Simulation summary

Mo2SeTe3 (space group C2/m) by PBEsol => calculated smallest direct gap 0.978 eV
niobium tin sulfide NbSn2S6, neutral missing S atom (next to 1 Nb and 2 Sn) in a sheet, calculated in a cell of 27 atoms by r2SCAN (remark: doubtful) => work function 5.6 eV